{"formula": "titanium(III) nitride", "sg": "Fm-3m", "case": "migration of the Cl interstitial, host N pushed off its site and replaced by Cl in the relaxed initial state", "xc": "r²SCAN + harmonic transition-state theory", "remark": "not checked against measurements; the small cell strains the interstitial, raising its energy; the small cell strains the saddle, raising its energy; most of the impurity would be trapped at vacancies, so a measured diffusivity would be lower", "log10 of the diffusion coefficient in m²/s at 100 °C": -44.6, "log10 of the diffusion coefficient in m²/s at 400 °C": -28.1, "log10 of the diffusion coefficient in m²/s at 800 °C": -20.5, "activation energy for diffusion from the Arrhenius slope at 400 °C [eV]": 2.74, "base-10 logarithm of the Arrhenius prefactor for diffusion in m²/s at 400 °C": -7.6}
{"formula": "aqueous cleavage of the Si-O bond of Si(OH)-O at a corner of the cube Si8O12, whose other corners bear H (a cluster model of SiO2) by OH⁻", "case": "1 M etchant, 3 more waters treated explicitly, associative channel", "xc": "ωB97M-V/SMD//B3LYP-D4", "remark": "this method missed its lab check", "in vacuo electronic energy contribution to the free energy of activation at 25 °C [kJ/mol]": 48.1, "continuum solvation contribution to ΔG‡ at 25 °C [kJ/mol]": 15.5, "zero-point vibrational energy (ZPVE) contribution to the Gibbs energy of activation at 25 °C [kJ/mol]": -2.2, "thermal enthalpy part of the Gibbs energy barrier at 25 °C [kJ/mol]": -4.1, "entropy correction (-TΔS) to the Gibbs activation energy at 25 °C [kJ/mol]": 10.8}
{"formula": "a-InGaZnO4 (cooling rate 270 K/ps)", "case": "O atom (bonded to 2 Ga and 1 Zn; 3.04 Å from the defect) at an O vacancy (charge 0; the missing O was bonded to 2 In and 1 Ga; nearest metals In at 1.7 Å, In at 2.1 Å, Ga at 2.4 Å, Ga at 3.1 Å and Ga at 3.4 Å)", "xc": "LAK on r²SCAN geometries", "remark": "such values missed their lab check; a learned potential made the glass; the structure isn't a minimum in HSE06", "¹⁷O NMR quadrupolar coupling parameter C_Q [MHz]": 4.14}
{"formula": "Y-doped wurtzite GaN with Y on 16.7% of cation sites", "case": "(0001) thin film under -1% biaxial strain, one quasirandom Ga40Y8N48 supercell, monodomain state", "xc": "r²SCAN+rVV10", "remark": "this method missed its lab check", "effective piezoelectric coefficient d33,f of a clamped film along the film normal [pm/V]": 3.76}
{"formula": "W(110) with 3.5×10¹⁴ cm⁻² F adsorbed on the terrace", "case": "etch step *WF2 + *F → WF3(g) (the W is an adatom, and takes F from the terrace), simulation cell with a 1.13 nm² cross-section parallel to the surface", "xc": "r²SCAN+rVV10", "ΔZPE of the barrier [eV]": -0.02}
{"formula": "splitting of chemisorbed CH3CCH3 into adsorbed CH3CCH2 and a hydrogen adatom on Si-terminated WSi2(112) with the tetragonal structure", "xc": "harmonic transition-state theory on optB88-vdW//rev-vdW-DF2", "remark": "the same calculation in rev-vdW-DF2 missed its lab check on barriers", "log10 of the forward rate coefficient in s⁻¹ at 200 °C": 6.6, "log10 of the forward rate coefficient in s⁻¹ at 300 °C": 7.8, "log10 of the forward rate coefficient in s⁻¹ at 400 °C": 8.7, "lg(k_rev/s⁻¹) at 300 °C, site-normalised, unit coverages": 2.6}
{"formula": "intrinsic stacking fault (ISF) on the (111) plane of random zincblende Zn0.75Cd0.25Se", "case": "segregation-free", "xc": "HSE06 on r²SCAN geometries", "remark": "the same calculation in r2SCAN missed its lab check", "fault energy per unit area [mJ/m²]": 8.3}
{"formula": "ALD surface step MoO2Br2* + Zn* → MoO2Br* + ZnBr* on Mo(110) with 14.3 nm⁻² of preadsorbed Zn", "case": "1.12 nm² of surface per periodic cell", "xc": "harmonic transition-state theory on RPBE//rev-vdW-DF2", "remark": "the barrier may be too low, as DFT didn't follow the whole path; DFT didn't follow the whole path; may be too fast, as any rise to the separated fragments isn't counted", "base-10 logarithm of the per-site forward rate constant in s⁻¹ at 200 °C and unit coverages": 12.2, "base-10 logarithm of the per-site forward rate constant in s⁻¹ at 300 °C and unit coverages": 12.3, "base-10 logarithm of the per-site forward rate constant in s⁻¹ at 400 °C and unit coverages": 12.4}
{"formula": "a-SiO2 with OH coverage of 4.1 nm⁻²", "case": "O atom (in C3H8ClOSi; bonded to H and Si; donating an H bond to O) of the adsorbed product of the step O-Si(nPr)Cl2* + H2O → O-Si(nPr)Cl(OH)* + HCl (earlier: Si(nPr)Cl3 binds at O-H and loses Cl as HCl), at a coverage of 0.69/nm²", "xc": "r²SCAN on r²SCAN+rVV10 geometries", "remark": "one small patch, and a learned potential made the glass; the surface is metastable, as it has a lower form; the product may have lower forms", "net Bader charge of the oxygen atom in the ground state [e]": -1.50, "Bader atomic charge q(O) in the core-hole final state, hole charge counted [e]": -1.03, "Bader electrons gained by the adsorbate upon core-hole creation (overestimates the charge transfer)": 0.11}
{"formula": "amorphous indium-zinc oxide (1:3 In:Zn)", "case": "metal with a share of the trapped electrons at an O vacancy (charge 0)", "xc": "r²SCAN", "remark": "such values missed their lab check, which had only other elements; a learned potential made the glass; most sites may ionize in a larger cell; some sites include a lasting rearrangement of the glass", "absolute value of C_Q(¹¹⁵In), averaged over 14 In-occupied sites [MHz]": 196, "¹¹⁵In C_Q magnitude (min. of 14 In sites) [MHz]": 109, "¹¹⁵In quadrupole coupling e²qQ/h (C_Q), largest magnitude among 14 sites occupied by In [MHz]": 291, "¹¹⁵In NQCC (C_Q) magnitude scatter (1σ, N = 14 In sites) [MHz]": 52, "¹¹⁵In NMR quadrupolar coupling magnitude abs(C_Q), averaged over the 10 sites with 4 In–O bonds each [MHz]": 192, "¹¹⁵In NMR quadrupolar coupling magnitude abs(C_Q), averaged over the 3 sites with 5 In–O bonds each [MHz]": 185}
{"formula": "gas-phase dissociation NbCl4(NHMe)⁺ → NbCl3(NHMe)⁺ + Cl", "xc": "ωB97M-V//ωB97X-D3(BJ)", "remark": "not checked against measurements; the ion is at best metastable", "dissociation energy (T = 0 K) [eV]": 1.41}
{"formula": "rutile phase of TiO2", "case": "(111)-oriented single-domain C2/m film, biaxial misfit strain u_m = -1%, parent rutile axes ordered a ≤ b, 0 K, fixed-strain boundary conditions", "xc": "GGA-PBEsol", "remark": "the same calculation in r2SCAN+rVV10 missed its lab check; its symmetry isn't settled; undoped rutile TiO2 comes out much too soft", "large-signal out-of-plane permittivity over ±1 MV/cm": 318, "field-induced polarization perpendicular to the film at 1 MV/cm [μC cm⁻²]": 28.06, "stored energy density at an out-of-plane field of 1 MV/cm [J/cm³]": 9.47}
{"formula": "near-interfacial V_O in an amorphous HfO2/Al2O3 bilayer, both layers amorphous", "case": "distance to interface 2 = 0.3 Å, in a-Al2O3, nearest neighbors 1 × Al, 2 × Hf", "xc": "r²SCAN", "remark": "one site in one model; one charge is only metastable; the glass itself may hold the carrier; the defect moves or rebonds away from this site; not converged with the cell's size; a lower structure may be missing; the same calculation in HSE06 missed its lab check", "thermodynamic transition level ε(+2/+1) relative to the valence band maximum of amorphous HfO2 [eV]": 5.33}
{"formula": "the gas-phase dissociation SiBr3I → SiBr3 + I", "xc": "r²SCAN-D4//ωB97X-D3(BJ)", "remark": "not checked against measurements", "dissociation energy at 0 K [eV]": 2.82}
{"formula": "hydroxylated (-111)-oriented monoclinic HfO2 surface with 2.3 × 10¹⁴ terminal and 2.3 × 10¹⁴ bridging OH per cm²", "case": "loss peak (mostly the O-H stretch of hydrogen-bonded OH bonded to two Hf; the higher in wavenumber of 2 such) in the infrared difference spectrum (after less before, reacting groups only, field normal to the surface, 20 cm-1 line width) of the step (O)2HfCl2* + H2O → (O)2HfCl(OH)* + HCl (earlier: HfCl4 binds at O-H and loses Cl as HCl, then the grafted group loses Cl as HCl to another O-H), cell covering 1.3 square nanometres", "xc": "r²SCAN+rVV10", "remark": "not checked against measurements; the product may have lower forms", "I_IR lost per cell (one line of equal height) [km/mol]": 16}
{"formula": "amorphous oxide with a metal composition of In:Ga:Zn = 1:3:6", "case": "O atom (bonded to 1 Ga and 3 Zn; 3.00 Å from the defect) at interstitial H (charge -1; as H on metal; nearest metals Zn at 1.6 Å, Zn at 1.7 Å, Zn at 2.7 Å, Zn at 3.0 Å and Zn at 3.0 Å)", "xc": "r²SCAN", "remark": "not checked against measurements; a learned potential made the glass; usually not the lowest form at this charge; without the cell's charged background, about 0.2 eV higher per unit of positive charge; with the core hole its sign may differ", "O 1s binding energy shift in the initial-state approximation, relative to the O mean in the pristine film [eV]": 0.35, "initial-state O 1s core-level shift (CLS) from the same atom's binding energy in the pristine structure [eV]": 0.12}
{"formula": "second transition state in the aqueous cleavage of the Si-N bond of Si(NHSiH3)3-NH2 (a cluster model of silicon nitride) by acid hydrolysis with H3O⁺", "case": "3 further explicit waters, etchant at 1 mol/L, associative path; at this point: Si-N breaks and H transfer", "xc": "ωB97M-V/SMD//B3LYP-D4", "WBI(Si–N_leaving)": 0.12, "intrinsic atomic orbital partial charge on the central silicon atom [e]": 1.76, "partial charge on the leaving nitrogen from intrinsic atomic orbital analysis [e]": -0.84}
{"formula": "the gas-phase dissociation Ga(MeCp)Me2⁻ → GaMe2⁻ + MeCp", "xc": "ωB97M-V//ωB97X-D3(BJ)", "remark": "not checked against measurements", "dissociation energy (T = 0 K) [eV]": 1.99}
{"formula": "H-covered Si(110)", "case": "reaction GeH3(g) + H* → GeH4(g) (abstraction by a radical) at a surface Si atom, 1.25 nm² cell", "xc": "r²SCAN+rVV10", "zero-point energy correction to the adsorption energy before reaction [eV]": 0.02, "zero-point vibrational contribution to the energy of reaction, from isolated reactants to isolated products [eV]": 0.05}
{"formula": "process e⁻ + FeF(CO)4 → FeF(CO)3⁻ + CO (DEA, gas phase)", "xc": "r²SCAN-D4//ωB97X-D3(BJ)", "remark": "not checked against measurements; the double hybrid and the other functionals disagree", "0 K thermochemical threshold energy [eV]": -1.69}
{"formula": "BaRhIn2", "sg": "Cmcm", "case": "r²SCAN geometry, a < c < b setting", "xc": "r²SCAN + Boltzmann transport with a constant relaxation time", "remark": "this method missed its lab check on Hall coefficients for a constant mean free path", "ordinary Hall effect (OHE) coefficient in a weak a-axis magnetic field at 295 K (negative for electrons) [×10⁻¹⁰ m³/C]": -1.31, "initial slope dρ_H/dB of the ordinary Hall resistivity for B ∥ b at 295 K (negative if electron-like) [×10⁻¹⁰ m³/C]": 5.01, "ordinary Hall coefficient R_0 in the low-field limit (T = 295 K, H ∥ c, negative for electrons) [×10⁻¹⁰ m³/C]": 2.46, "ordinary Hall effect (OHE) coefficient averaged over orientations at 295 K (weak field, negative for electrons) [×10⁻¹⁰ m³/C]": 2.05}
{"formula": "Al at the (10-13)[1-210] symmetric tilt grain boundary in hcp Ru", "case": "substituting for Ru, 4.5 solute atoms per nm²", "xc": "LAK + Landauer transport", "remark": "the same calculation in r2SCAN missed its lab check on pure metals' clean boundaries; may not be converged", "excess specific resistance relative to the clean boundary [fΩ m²]": 0.337, "area-specific resistance [fΩ m²]": 0.655, "average electron reflection coefficient [%]": 53.7, "Landauer conductance per unit area [×10¹⁵ S/m²]": 0.8190}
{"formula": "Al7BN8", "sg": "Cm", "case": "Ta substituting for Al, ordered alloy, Wyckoff position 4b, coordinated by 4 N at an average distance of 1.90 Å", "xc": "DD-RSH-CAM", "shortest Ta–N bond length, q = -1 [Å]": 2.00, "off-centre displacement of the Ta atom at charge -1 [Å]": 0.28, "shortest Ta–N bond length, q = -3 [Å]": 2.02, "off-centre displacement of the Ta atom at charge -3 [Å]": 0.31}
{"formula": "wurtzite Al0.75Sc0.25N with Y on 16.7% of the cation sites", "case": "(0001) film at -3% biaxial strain, one quasi-random Al28Sc12Y8N48 cell", "xc": "GGA-PBEsol", "remark": "the same calculation in r2SCAN+rVV10 missed its lab check", "kt² [%]": 11.0}